Simulation summary

According to r²SCAN, monoclinic Mg<sub>2</sub>Pd<sub>3</sub>Au<sub>4</sub> (space group C2/m, no. 12) has a formation energy per atom of -0.44 eV per atom.

According to r2SCAN+rVV10, triclinic C<sub>12</sub>H<sub>16</sub>N<sub>2</sub>O (space group P-1, no. 2) has a formation energy per atom of -0.10 eV per atom.

At the r²SCAN level, tetragonal Ba<sub>2</sub>CuAl<sub>7</sub> (space group P-4m2, no. 115) shows a formation energy per atom of -0.24 eV per atom.

At the r²SCAN level, monoclinic Ca<sub>5</sub>C<sub>2</sub>Se (space group Cm, no. 8) shows a formation energy per atom of -0.61 eV per atom.

At the r2SCAN+U level, orthorhombic FrPuSbO<sub>6</sub> (space group Imma, no. 74) shows a formation energy per atom of -2.16 eV per atom.

According to r2SCAN+rVV10, Cs2HF (space group R-3m) has a formation energy per atom of -1.60 eV per atom.

According to r²SCAN, cubic Ti<sub>4</sub>Rh<sub>7</sub>Ge<sub>6</sub> (space group Im-3m, no. 229) has a formation energy per atom of -0.73 eV per atom.

According to r²SCAN, tetragonal RaGd<sub>2</sub>PdO<sub>5</sub> (space group P4/mbm, no. 127) has a formation energy per atom of -2.85 eV per atom.

According to r2SCAN+rVV10, monoclinic Tl<sub>5</sub>BiS<sub>4</sub> (space group C2/m, no. 12) has a formation energy per atom of -0.44 eV per atom.

At the r2SCAN+rVV10 level, triclinic C<sub>24</sub>H<sub>24</sub>Cl<sub>6</sub>Sb (space group P-1, no. 2) shows a formation energy per atom of -0.18 eV per atom.

According to r2SCAN+U+rVV10, Fe2O(SO4)2·7H2O (space group P-1) has a formation energy per atom of -1.30 eV per atom.

According to r2SCAN+rVV10, monoclinic K<sub>2</sub>Pt(SeO<sub>3</sub>)<sub>2</sub> (space group C2/m, no. 12) has a formation energy per atom of -1.15 eV per atom.

According to r2SCAN+U, trigonal AcCoSeO<sub>6</sub> (space group P312, no. 149) has a formation energy per atom of -1.85 eV per atom.

At the r²SCAN level, Au2Zn5 (space group C2/c) shows a formation energy per atom of -0.16 eV per atom.

At the r2SCAN+U level, Mo17O47 (space group P1) shows a formation energy per atom of -1.92 eV per atom.

At the r2SCAN+rVV10 level, C8H8Cl2N4 (space group P-1) shows a formation energy per atom of -0.09 eV per atom.